According to TPSSh, Mg2ZnCdPt2O8 [Imm2] has a computed bandgap energy of 2.10 eV.